First-principles data

- the reaction CCCC(CF2)O* → CCCC(CF)O* + F* on Al-terminated θ-CuAl2(001): r2SCAN+rVV10//rev-vdW-DF2 (remark: not checked against measurements; the surface itself rearranges) reaction energy for separately adsorbed reactants and products -1.83 eV